Simulation summary

According to r²SCAN, Hf2PbGeO8 (space group Cmm2) has a mean electron effective mass of 0.38 m_e.